[revPBE] tetragonal Li3Se2TeTl (P4/mmm, No. 123) (remark: doubtful: the cell and its end members may not have kept one structure): energy of mixing from Li3TlTe3 and Li3TlSe3 in the Pm-3m structure = 18.11 meV/atom